{"formula": "Bi substituting for Al at the Σ9 (221)[1-10] symmetric tilt grain boundary in fcc Al", "case": "one Bi atom per 0.48 nm² of boundary, pulled along its normal at 0 K with the lateral lattice held, 80-site bicrystal 5.6 Å across at its narrowest with boundaries 14 Å apart", "xc": "r²SCAN", "remark": "not checked against measurements", "last normal stress before it first gives way [GPa]": 1.2}